Computed values

[HISS] an O vacancy with added S near the interface of amorphous Al2O3 on amorphous In3GaZn2O8, 0.4 Å into the amorphous In3GaZn2O8 from interface 1 (remark: one site in one model; shallow levels aren't counted; the passivant doesn't stay bonded at the defect; includes a wider rearrangement of the stack): most stable defect charge state with the Fermi energy at the amorphous In3GaZn2O8 valence-band edge = 4 e, stable charge state with the Fermi level at the conduction band minimum of a-In3GaZn2O8 = 0.00 e
[HISS] oxygen vacancy (V_O) close to the interface between amorphous HfO2 and amorphous In3GaZn2O8, d = 2.8 Å from interface 2 into a-In3GaZn2O8, first shell 3 In / 1 Zn (remark: one site in one model; shallow levels aren't counted; a lower structure may be missing): most stable defect charge state with the Fermi energy at the amorphous In3GaZn2O8 valence-band edge = 2 e, stable charge state with the Fermi level at the conduction band minimum of a-In3GaZn2O8 = 0.00 e